Calculated properties

Zn<sub>7</sub>MgSe<sub>7</sub>Te (P3m1, no. 156) was studied in DFT-PBEsol, where its electron band mass equals 0.10 m_e. Ba<sub>2</sub>OsCoO<sub>6</sub> (Fm-3m, no. 225) was studied in DFT (r2SCAN) (remark: not the ground state; doubtful: the cell isn't fully relaxed), where its magnetization M equals 0.49 μB per atom. Cu<sub>2</sub>AlBSe<sub>4</sub> (I-4, no. 82) was studied in DFT-PBEsol, where its softest optical mode frequency at q = 0 (negative if unstable) equals 66.40 1/cm. ZrCo<sub>2</sub>P<sub>2</sub> (I4/mmm, no. 139) was studied in DFT (r2SCAN), where its magnetization M equals 0.27 μB per atom. VTiTaB<sub>3</sub> (Imm2, no. 44) (keeping the VTiTaC<sub>3</sub> lattice) was studied in DFT (r2SCAN), where its electronic DOS in a window of about ±0.2 eV centered on the Fermi energy equals 0.234 states/eV per atom. LiZnIn<sub>2</sub> (R-3m, no. 166) was studied in hybrid DFT (HSE06), where its K<sub>0</sub> equals 38 GPa. Within DFT (r2SCAN), Hf<sub>4</sub>ZrCo<sub>5</sub> (P4/mmm, no. 123) is found to have a magnetization M of 0.48 μB per atom. Mn<sub>2</sub>Pd<sub>8</sub>Ga (C2/m, no. 12) was studied in PET-OMat-S (machine-learned potential) (remark: not the ground state), where its polycrystalline shear modulus in the Voigt-Reuss-Hill approximation equals 42.52 GPa, its E<sub>VRH</sub> equals 115.8 GPa, its ν<sub>H</sub> equals 0.362, its polycrystalline longitudinal elastic wave velocity v<sub>l</sub> equals 4.374 km s⁻¹, its polycrystalline shear wave velocity equals 2.035 km s⁻¹ and its Debye temperature from elastic constants equals 275.7 K. B<sub>2</sub>Al<sub>5</sub>P<sub>7</sub> (R3m, no. 160) (under 8 GPa pressure) was studied in DFT-PBEsol, where its hole effective mass m<sub>h</sub>* harmonically averaged over directions equals 0.376 m_e. Within hybrid DFT (HSE06), InAl<sub>2</sub>B<sub>2</sub>As<sub>5</sub> (P1, no. 1) (ordered, space group P1, 50% unlike pairs) is found to have a crystal density of 4.758 g/cc, an average nearest-neighbor distance of 2.229 angstrom, a unit-cell edge length a of 6.650 angstrom, a length of lattice vector b of 6.656 angstrom and a unit-cell parameter c of 10.06 angstrom. Within HSE06+D3(BJ), C<sub>20</sub>H<sub>10</sub>N<sub>2</sub> (P-1, no. 2) (under 6 GPa pressure) is found to have an electron band mass of 1.83 m_e. Within DFT-PBEsol, Zr<sub>2</sub>Pd<sub>2</sub>InP (I-42d, no. 122) (remark: without LO-TO splitting) is found to have a maximum zone-center phonon frequency (no LO-TO splitting) of 254 1/cm. Within DFT (r2SCAN), mitrofanovite Pt<sub>3</sub>Te<sub>4</sub> is found to have an electronic DOS in a window of about ±0.2 eV centered on the Fermi energy of 0.313 states/eV per atom. TiNi3Au2 (Cmmm) (on the lattice of TiPd3Au2) was studied in hybrid DFT (HSE06), where its electronic DOS in a window of about ±0.2 eV centered on the Fermi energy equals 0.370 states/eV per atom. IrTl2SbO8 (Cmmm) was studied in MACE-MPA-0 (machine-learned potential), where its average volume per atom equals 13.7 Å³ per atom. Within hybrid DFT (HSE06), IrN2 (P21/c) (+0.5% uniaxial strain along [010]) is found to have a computed bandgap energy of 1.09 eV. Zr<sub>6</sub>PdBi<sub>2</sub> (P-62m, no. 189) was studied in DFT-PBEsol, where its single-crystal elastic constant C33 equals 165.7 GPa, its single-crystal elastic constant C44 equals 71.10 GPa, its ν<sub>H</sub> equals 0.285, its polycrystalline longitudinal elastic wave velocity v<sub>l</sub> equals 4.662 km s⁻¹, its polycrystalline shear wave velocity equals 2.555 km s⁻¹ and its Debye temperature from elastic constants equals 302.3 K. ScCu<sub>2</sub>TaO<sub>6</sub> (R3, no. 146) was studied in DFT-PBEsol (remark: doubtful), where its polycrystalline shear wave velocity equals 2.178 km s⁻¹ and its Debye temperature from elastic constants equals 332.7 K. Within EV93, Mg<sub>3</sub>Cd<sub>2</sub>S<sub>5</sub> (R3m, no. 160) is found to have a hole effective mass m<sub>h</sub>* harmonically averaged over directions of 0.929 m_e. Sc<sub>2</sub>FeAl<sub>4</sub>Si<sub>2</sub> (I4/mmm, no. 139) was studied in PBEsol+DMFT, where its largest paramagnetic-state d-shell local moment at long times equals 0.237 μ_B, its largest instantaneous d-electron local moment equals 1.602 μ_B and its QP mass enhancement equals 1.133. Within WC, MnFe<sub>8</sub>Ni<sub>3</sub> (Pmmm, no. 47) (under 10 GPa pressure) is found to have an electronic DOS in a window of about ±0.4 eV centered on the Fermi energy of 1.124 states/eV per atom, an electron spin polarization in an energy window around E<sub>F</sub> of -30.49 % and a maximum atom-resolved spin moment of 2.893 μ_B. Ga<sub>2</sub>CS (I-42d, no. 122) was studied in DFT-PBEsol, where its Debye temperature from elastic constants equals 488.9 K. CH7Ga3O (P-1) (-3.6% biaxial strain in the (010) plane, other dimensions held) was studied in rVV10, where its ΔE vs. the undeformed cell equals 2.238 meV/atom and its average in-plane stress (tensile positive) equals -0.774 GPa. Ca<sub>8</sub>Pd (Fm-3m, no. 225) was studied in HISS, where its polycrystalline shear modulus in the Voigt-Reuss-Hill approximation equals 10.33 GPa, its E<sub>VRH</sub> equals 26.15 GPa, its single-crystal elastic constant C11 equals 27.07 GPa, its single-crystal elastic constant C12 equals 14.36 GPa and its single-crystal elastic constant C44 equals 14.30 GPa. Ba<sub>2</sub>CuPd<sub>3</sub>Zn<sub>4</sub> (C222, no. 21) (+2% [100] uniaxial strain) was studied in DFT (r2SCAN), where its average volume per atom equals 21.0 Å³ per atom. Within MACE-MPA-0 (machine-learned potential), Sr<sub>2</sub>BiSbO<sub>6</sub> (R-3, no. 148) is found to have an average volume per atom of 15.3 Å³ per atom. Within DFT (r2SCAN), CaMgAg3AuIn2 (R3m) (R3m order with 17% unlike pairs) (remark: doubtful: it includes the strain energy of another functional's geometry) is found to have a ΔE vs. Cm order of -10.59 meV/atom. Within DFT (r2SCAN), Mg<sub>3</sub>STe<sub>2</sub> (Imm2, no. 44) is found to have a K<sub>0</sub> of 44 GPa. Within DFT-PBEsol, Cu<sub>4</sub>NiAl<sub>5</sub> (P4/mmm, no. 123) is found to have an electronic DOS in a window of about ±0.2 eV centered on the Fermi energy of 0.235 states/eV per atom. CsGaSe<sub>3</sub> (Cc, no. 9) (shear strain of +1.5% between the [100] and [010] directions) was studied in DFT (r2SCAN) (remark: doubtful), where its electron band mass equals 0.99 m_e. MgTa<sub>2</sub>O<sub>6</sub> (magnesium ditantalate) (P4<sub>2</sub>/mnm, no. 136) (+1.5% [110] uniaxial strain) was studied in DFT (r2SCAN), where its electron band mass equals 1.64 m_e. CoNi (R-3m, no. 166) was studied in LAK, where its electronic DOS in a window of about ±0.2 eV centered on the Fermi energy equals 0.948 states/eV per atom, its average Fermi velocity equals 3.968 10⁵ m/s, its electron spin polarization in an energy window around E<sub>F</sub> equals -74.62 % and its maximum atom-resolved spin moment equals 1.933 μ_B. Experimentally, CoNi (Fm-3m) has an ordered moment of 1.8 μB (for Co, neutron diffraction).